DFT results

At the LAK on r2SCAN geometries level, a Ga atom (bonded to 5 O at 1.90 to 2.00 Å) in amorphous In-Ga-Zn-O (In:Ga:Zn = 2:3:1) (no defects, quench #4) (remark: such values missed their lab check; a learned potential made the glass) shows a ⁷¹Ga quadrupolar coupling constant C_Q of -15.9 MHz.

At the HSE06 on r2SCAN geometries level, a Ga atom (bonded to 4 O; 3.93 Å from the defect) at interstitial H (charge -1; as H on metal; nearest metals Zn at 1.7 Å, In at 1.9 Å, Zn at 2.5 Å, Ga at 2.9 Å and In at 3.2 Å) in amorphous In-Ga-Zn-O (In:Ga:Zn = 5:1:3) (remark: such values missed their lab check; a learned potential made the glass; usually not the lowest form at this charge) shows a ⁷¹Ga quadrupolar coupling constant C_Q of 21.6 MHz.

At the HSE06 on r2SCAN geometries level, a Ga atom (bonded to 4 O; 3.58 Å from the defect) at an O vacancy holding two H (charge 0; as two H on metals; the missing O was bonded to 1 In and 2 Ga; nearest metals Ga at 1.6 Å, Ga at 2.1 Å, In at 2.4 Å, Ga at 3.2 Å and Ga at 3.6 Å) in amorphous In-Ga oxide (In:Ga = 1:5) (remark: such values missed their lab check; a learned potential made the glass) shows a ⁷¹Ga quadrupolar coupling constant C_Q of 22.4 MHz.

According to LAK on r2SCAN geometries, a Ga atom (bonded to 4 O; 3.19 Å from the defect) at interstitial H (charge -1; as a hydroxyl; nearest metals Ga at 2.4 Å, Ga at 2.4 Å, Ga at 2.5 Å, Ga at 3.0 Å and Ga at 3.2 Å) in amorphous Ga2O3 (a-Ga2O3) (remark: such values missed their lab check; a learned potential made the glass; metals trap two of the electrons) has a ⁷¹Ga quadrupolar coupling constant C_Q of -15.3 MHz.

At the r2SCAN with semicore states level, a Ga atom (bonded to 4 O at 1.83 to 1.91 Å) in amorphous In-Ga-Zn oxide (In:Ga:Zn = 2:1:2) (defect-free, quenched sample 6) (remark: such values missed their lab check; a learned potential made the glass) shows a ⁷¹Ga quadrupolar coupling constant C_Q of -15.8 MHz.

At the r2SCAN level, a Ga atom (bonded to 5 O; 2.27 Å from the defect) at interstitial H (charge +1; as a hydroxyl; nearest metals Zn at 2.2 Å, Ga at 2.3 Å, Zn at 2.4 Å, Zn at 2.6 Å and Ga at 2.6 Å) in non-crystalline Ga-Zn oxide of metal composition Ga:Zn = 1:1 (remark: such values missed their lab check; a learned potential made the glass) shows a ⁷¹Ga quadrupolar coupling constant C_Q of -10.4 MHz and a η (EFG) of 0.72.

At the r2SCAN level, a Ga atom (bonded to 4 O; 3.60 Å from the defect) at an O vacancy holding one H (charge -1; as H on metal; the missing O was bonded to 2 Ga and 1 Zn; nearest metals Ga at 1.3 Å, Ga at 1.7 Å, Zn at 2.1 Å, Ga at 3.0 Å and Ga at 3.5 Å) in amorphous In-Ga-Zn oxide (In:Ga:Zn = 1:4:1) (remark: such values missed their lab check; a learned potential made the glass; metals trap two of the electrons, and in HSE06 such forms are almost never as stable as charge +1) shows a ⁷¹Ga quadrupolar coupling constant C_Q of 20.0 MHz and a η (EFG) of 0.89.

At the r2SCAN level, a Ga atom (bonded to 4 O; 3.21 Å from the defect) at an O vacancy (charge 0; the missing O was bonded to 2 In, 1 Ga and 1 Zn; nearest metals Zn at 1.7 Å, Ga at 2.0 Å, In at 2.4 Å, In at 2.6 Å and Ga at 3.2 Å) in amorphous In-Ga-Zn-O (In:Ga:Zn = 4:1:1) (remark: such values missed their lab check; a learned potential made the glass) shows a ⁷¹Ga quadrupolar coupling constant C_Q of 15.5 MHz and a η (EFG) of 0.32.

According to r2SCAN, a Ga atom (bonded to 5 O; 3.75 Å from the defect) at an O vacancy with one H 2.6 Å away (charge -1; as H on metal; the missing O was bonded to 2 In and 1 Ga; the metals nearest to the vacant site are In at 1.4 Å, In at 1.9 Å, Ga at 2.2 Å, In at 3.4 Å and In at 3.4 Å) in non-crystalline In-Ga oxide of metal composition In:Ga = 2:1 (remark: such values missed their lab check; a learned potential made the glass; metals trap two of the electrons, and in HSE06 such forms are almost never as stable as charge +1) has a ⁷¹Ga quadrupolar coupling constant C_Q of 27.1 MHz and a η (EFG) of 0.61.

At the LAK on r2SCAN geometries level, a Ga atom (bonded to 4 O; 3.06 Å from the defect) at interstitial H (charge +1; as a hydroxyl; nearest metals In at 2.6 Å, Zn at 2.7 Å, In at 2.8 Å, In at 2.8 Å and Ga at 2.9 Å) in amorphous In-Ga-Zn-O (In:Ga:Zn = 5:1:6) (remark: such values missed their lab check; a learned potential made the glass) shows a ⁷¹Ga quadrupolar coupling constant C_Q of -16.6 MHz.

According to LAK on r2SCAN geometries, a Ga atom (bonded to 5 O; to 4 O without the defect; 3.48 Å from the defect) at interstitial H (charge -1; as H on metal; nearest metals Zn at 1.6 Å, In at 1.9 Å, Zn at 2.5 Å, Ga at 3.5 Å and Ga at 3.5 Å) in amorphous InGaZnO4 (a-InGaZnO4) (remark: such values missed their lab check; a learned potential made the glass; usually not the lowest form at this charge) has a ⁷¹Ga quadrupolar coupling constant C_Q of -12.6 MHz.

At the LAK on r2SCAN geometries level, a Ga atom (bonded to 4 O; 3.65 Å from the defect) at an O vacancy (charge 0; the missing O was bonded to 2 Ga and 1 Zn; nearest metals Ga at 1.4 Å, Ga at 1.6 Å, Zn at 2.4 Å, Ga at 3.1 Å and Ga at 3.3 Å) in non-crystalline Ga-Zn oxide of metal composition Ga:Zn = 2:1 (remark: such values missed their lab check; a learned potential made the glass) shows a ⁷¹Ga quadrupolar coupling constant C_Q of 13.9 MHz.